{"compound": "BiSbTe3", "space_group": "P2/m", "system": "Sc on Sb's site, an ordered alloy", "method": "r2SCAN+rVV10 with HSE06 band edges", "remark": "this method missed its lab check", "only stable charge [e]": 0.00}
{"compound": "Si2CN4 (silicon carbodiimide nitride)", "space_group": "Aea2, no. 41", "system": "K at an interstitial site", "method": "DD-RSH-CAM", "remark": "a lower state may be missing; the carriers may be the host's own; a further charge may be stable; this method missed its lab check", "only stable charge [e]": 1}